First-principles data

CCSD(T)//ωB97X-D3(BJ) predicts that O⁺ fragment ion production via e⁻ + AsOCl2 → AsCl2 + O⁺ + 2e⁻ in the gas phase (remark: not checked against measurements) has a thermodynamic threshold (T = 0 K) of 16.81 eV.
HSE06-D3(BJ)//r²SCAN+rVV10 predicts that the etch step (*Si)2(*SiH)Si(OH) + H2O(g) + H2O(g) → (*Si)(*SiH)Si(OH)2 + *SiH + H2O(g) (H2O breaking the Si-Si back bond, with a second H2O as the proton's relay) on one-OH-one-H-per-dimer Si(100)-(2×1) with all OH on the same side of the row (1.18 nm^2 surface supercell) (remark: not checked against measurements; a better way to the gas may need less) has a product desorption energy of 0.51 eV.
optB88-vdW//rev-vdW-DF2 gives Ru(CH2CHCHCH2)(CO)3(g) + 4 NH3(g) → Ru(s) + 4 HCN(g) + 3 CO(g) + 7 H2(g) (remark: this method missed its lab check, putting depositions too far uphill) a reaction energy from total electronic energies of 10.36 eV, a free energy change of the reaction at 200 °C, 1 bar of each gas of 2.83 eV, a free energy change of the reaction at 300 °C, 1 bar of each gas of 1.62 eV and a free energy change of the reaction at 400 °C, 1 bar of each gas of 0.40 eV.
transition-state theory on optB88-vdW//r²SCAN+rVV10 gives the reaction RuO3(OH)* + H2 → RuHO3* + H2O on hydroxylated monoclinic ZrO2(-111), with 4.5 bridging OH per nm², carrying the product of O-H* + RuO4 → O-RuO3(OH)* (at a gas pressure of 10 Pa, in a 1.33 nm² simulation cell) (remark: not checked against measurements; with estimated vibrations) a log10 of the first-order rate constant for reaction of the adsorbed species, in s⁻¹, at 250 °C of 1.0.
harmonic transition-state theory on optB88-vdW//rev-vdW-DF2 predicts that the Langmuir–Hinshelwood step H2* + Cl* → HCl* + H* on Si-terminated NiSi2(111) (remark: the same calculation in rev-vdW-DF2 missed its lab check on barriers) has a log10 of the forward rate constant in site⁻¹ s⁻¹ at 200 °C and unit coverages of -3.6, a log10 of the forward rate constant in site⁻¹ s⁻¹ at 300 °C and unit coverages of -1.4, a log10 of the forward rate constant in site⁻¹ s⁻¹ at 400 °C and unit coverages of 0.1 and a lg(k_rev/s⁻¹) at 300 °C, site-normalised, unit coverages of 8.7.
DFT-LDA predicts that ZrO2 (polar orthorhombic Pca2₁) doped with Fe on 6.25% of the cation sublattice and charge-balanced by vacancies on 1.56% of O sites (at zero stress, single quasirandom Zr30Fe2O63 supercell without domain walls, tensor axes: 1 long axis, 3 along P (P = 0 in fluorite)) (remark: not checked against measurements) has a stiffness coefficient C11 of 367 GPa, a stiffness coefficient C22 of 382 GPa, a stiffness coefficient C33 of 380 GPa, a stiffness coefficient C23 of 136 GPa, a stiffness coefficient C13 of 124 GPa and a stiffness coefficient C12 of 158 GPa.
LC-ωPBE-D3(BJ)/SMD//B3LYP-D4 predicts that F⁻ attack on a Si(OH)3-OSiH3 cluster representing SiO2 with Si–O bond rupture in aqueous medium (associative attack at 1 molar etchant, with 2 more water molecules included explicitly) (remark: this method missed its lab check; the change with temperature is unreliable) has a common logarithm of the transition-state theory (TST) rate per bond per second in 1 molar etchant at 80 °C of 3.7.
optB88-vdW//rev-vdW-DF2 gives CH3F* → CH3* + F* on Al/Ni-terminated NiAl(110) (remark: the same calculation in rev-vdW-DF2 missed its lab check) an activation energy from the adsorbed reactant of 0.63 eV and a transition-state energy referenced to the vapour-phase reactant of 0.33 eV.
HSE06 on r²SCAN geometries predicts that a Ga atom (neighbours O at 1.83, 1.85 and 1.91 Å; H at 1.56 Å; nearest metal Zn at 2.85 Å; 1.56 Å from the defect) at interstitial H (charge -1; as H on metal; nearest metals Ga at 1.6 Å, Zn at 2.4 Å, Ga at 3.0 Å, Ga at 3.2 Å and Zn at 3.3 Å) in amorphous gallium zinc oxide with an atomic Ga:Zn ratio of 1:1 (remark: such values missed their lab check; a learned potential made the glass; usually not the lowest form at this charge) has a C_Q (e²qQ/h) of ⁷¹Ga of -21.6 MHz and a ηQ of 0.88.
PBEsol + Boltzmann transport with a constant mean free path predicts that CaCu5-type SrCu5 (r²SCAN geometry) (remark: not checked against measurements) has a relative resistivity change in a transverse magnetic field (orbital effect, averaged over three axes, B times mean free path of 100 T nm) of 2.7 %, a relative resistivity change in a transverse magnetic field (orbital effect, averaged over three axes, B times mean free path of 1000 T nm) of 55 %, a longitudinal orbital magnetoresistance Δρ/ρ at Bℓ = 100 T nm, averaged over three axes of 1.3 % and a longitudinal orbital magnetoresistance Δρ/ρ at Bℓ = 1000 T nm, averaged over three axes of 22 %.
rev-vdW-DF2//r²SCAN+rVV10 gives the etch step (*O)SnF3 + HCl(g) → *OH + SnClF3(g) (HCl breaking the last Sn-O back bond; once the site has reacted with 2 HF; Sn in place of the reacting Si atom; the site also has a dative bond to *OH) on α-cristobalite SiO2(101) slab terminated by 4.9 single Si–OH groups per nm² of surface (supercell cross-section 1.63 nm²) (remark: r2SCAN+rVV10 missed its lab check on barriers; the products lie above the transition state; the saddle covers only part of the step) an activation energy from the adsorbed state of 0.71 eV, a barrier height relative to the separated reactants of 0.30 eV and an overall Ea (max. rise from any state to a later one, incl. desorption) of 0.95 eV.
HSE06 ΔSCF on r²SCAN geometries predicts that a metal with a share of the trapped electrons at an O vacancy holding one H (charge -1; with two electrons trapped on metals) in amorphous phase of In-Ga-Zn-O with 3:1:1 cation stoichiometry (remark: not checked against measurements; a learned potential made the glass; most sites may ionize in a larger cell; some sites include a lasting rearrangement of the glass; most sites are probably less stable than at charge +1) has a Ga 2p binding energy shift scatter (1σ, 5 sites where the selected atom is Ga) of 0.31 eV and an In 3d binding energy shift scatter (1σ, 10 sites where the selected atom is In) of 0.29 eV.
LC-ωPBE-D3(BJ)/SMD//B3LYP-D4 gives NH3 attack on a GeH2(SiH3)-SiH3 cluster representing SiGe with Ge–Si bond rupture in aqueous medium (direct mechanism with no adduct intermediate, 3 additional explicit waters, etchant concentration 1 mol/L) (remark: this method missed its lab check; the change with temperature is unreliable; ωB97M-V's barriers for Ge and SiGe are far above those from measured etch rates) a common logarithm of the transition-state theory (TST) rate per bond per second in 1 molar etchant at 80 °C of -15.3.
CCSD(T)//ωB97X-D3(BJ) predicts that the gas-phase dissociation Sb(SiMe3)2 → Sb(SiMe3) + SiMe3 (remark: not checked against measurements) has a BDE at 0 K of 2.48 eV.
DD-PBE0 predicts that interstitial H in amorphous In-Zn oxide (In:Zn = 1:3) (remark: a learned potential made the glass; not checked against measurements; in r2SCAN it would probably ionise first at some sites; a larger cell would probably lower r2SCAN's barrier at some sites) has a lowest single-hop barrier, standard deviation over sites (q = -1, H moves among the metals) of 0.37 eV.
r²SCAN+rVV10 on r²SCAN geometries predicts that Cu_i in amorphous Al2SiO5 (total charge 0, sample mean over the set of cells) (remark: not checked against measurements; a learned potential made the glass; charge or spin leaves the guest in some cells) has a ΔE‡ for 10 Å migration from the lowest-energy site of 1.34 eV.